{"formula": "Er-doped m-HfO2 (P21/c), 18.8 cat% Er, with 4.69% compensating O vacancies", "case": "fully relaxed Hf26Er6O61 supercell, one special quasi-random structure", "xc": "PBEsol", "remark": "not checked against measurements", "mean electronic dielectric constant": 4.75}
{"formula": "O vacancy capturing one H in amorphous Ga-Zn-O (Ga:Zn = 1:1)", "case": "charge state q = +1, hydrogen forming 1.72 and 1.83 Å bonds to Zn and a bond of 2.08 Å to Ga, with its nearest O at 2.46 Å", "xc": "r2SCAN", "remark": "a learned potential made the glass; this method's wavenumbers just missed their lab check", "top harmonic frequency among the H vibrations [cm-1]": 1382, "net atomic charge of H from Bader analysis [e]": -0.47}
{"formula": "gaseous BH3", "xc": "PBE0-D3(BJ)", "d(B-H), centre to ligand [angstrom]": 1.193, "intrinsic atomic orbital charge on the central B [e]": -0.08, "QTAIM charge on the central B [e]": 1.89}
{"formula": "isolated neutral Pd–Pd diatomic system", "case": "lowest electronic state found, relative to the separated-atom limit", "xc": "scalar-relativistic CCSD(T)", "remark": "not checked against measurements", "E_int at R = 0.4 Å [eV]": 5741.6, "E_int at R = 0.5 Å [eV]": 3031.7, "E_int at R = 0.6 Å [eV]": 1730.3, "E_int at R = 0.7 Å [eV]": 993.1, "E_int at R = 0.8 Å [eV]": 572.3, "E_int at R = 0.9 Å [eV]": 342.2}
{"formula": "the gas-phase reaction Cu(MeCp)2 → Cu(MeCp) + MeCp", "xc": "a collision-limit estimate on ωB97M-V//PBE0-D3(BJ)", "remark": "not checked against measurements", "common logarithm of an upper bound on the high-pressure-limit rate constant in s⁻¹ at 200 °C": -1.6, "common logarithm of an upper bound on the high-pressure-limit rate constant in s⁻¹ at 300 °C": 2.1, "common logarithm of an upper bound on the high-pressure-limit rate constant in s⁻¹ at 400 °C": 4.6}
{"formula": "gas-phase reaction Zn(OEt)2 → Zn(OEt) + OEt", "xc": "a collision-limit estimate on PBE0-D3(BJ)", "remark": "not checked against measurements", "common logarithm of an upper bound on the high-pressure-limit rate constant in s⁻¹ at 200 °C": -16.0, "common logarithm of an upper bound on the high-pressure-limit rate constant in s⁻¹ at 300 °C": -9.7, "common logarithm of an upper bound on the high-pressure-limit rate constant in s⁻¹ at 400 °C": -5.2}
{"formula": "lutetium-doped wurtzite Al0.75Sc0.25N (12.5% of cation sites)", "case": "unstressed single-domain crystal, disorder represented by a single Al30Sc12Lu6N48 quasirandom cell", "xc": "HSE06", "remark": "the same calculation in r2SCAN+rVV10 missed its lab check", "piezoelectric strain coefficient d33 [pm/V]": 26.0, "piezoelectric strain coefficient d31 [pm/V]": -9.5, "piezoelectric strain coefficient d15 [pm/V]": -2.3, "effective d33,f of a film clamped by its substrate, along c [pm/V]": 13.35}
{"formula": "H2O2 + In(OH)2(PH2)(H2O) reaction yielding H2O + In(OH)2(OPH2)(H2O) in water", "case": "undissociated solutes at 1 mol L⁻¹ in pure water, no explicit solvent molecules", "xc": "ωB97M-V/SMD//B3LYP-D4", "remark": "checked against only a few measurements", "change in Gibbs energy on reaction at 25 °C [kJ/mol]": -296.6, "electronic reaction energy [kJ/mol]": -312.1}
{"formula": "H-transfer step from adsorbed H2O to the Pt(111) surface, H2O* → OH* + H*", "xc": "harmonic transition-state theory on rev-vdW-DF2", "remark": "this method missed its lab check on barriers", "log10(kf/s⁻¹) at 200 °C": 3.5, "log10(kf/s⁻¹) at 300 °C": 4.9, "log10(kf/s⁻¹) at 400 °C": 5.8, "log10(k_rev/s⁻¹) at 300 °C, per site at unit coverages": 10.5, "log10 of the reaction probability per incident gas molecule at 300 °C": -6.6}
{"formula": "low-density a-InGaZnO4 model with ρ = 5.53 g·cm⁻³", "case": "O atom (bonded to 2 Ga and 1 Zn at 1.83 to 2.00 Å), defect-free quenched configuration #8", "xc": "r²SCAN with semicore states", "remark": "such values missed their lab check; a learned potential made the glass", "¹⁷O NMR quadrupolar coupling parameter C_Q [MHz]": 5.36}
{"formula": "C/h-BN (one atom on a free-standing monolayer with a single N vacancy)", "case": "the relaxed defect's two sides differ, and one is called the upper", "xc": "RPBE-D3(0) on r²SCAN+rVV10 geometries", "remark": "barely checked against measurements", "energy released on binding the free atom at its most stable site [eV]": 10.42}
{"formula": "unmodified HfO2(-111) in the monoclinic phase", "case": "ordered monolayer of the alcohol C8H18O (R-OH → RO* + H*, R = octyl, H* on a surface anion), areal density 2.29 nm⁻², 1-molecule supercell", "xc": "r²SCAN+rVV10 on rev-vdW-DF2 geometries", "remark": "not checked against measurements", "SAM formation energy per molecule vs the unfunctionalized surface and gas-phase precursor (negative if exothermic) [eV]": -2.31}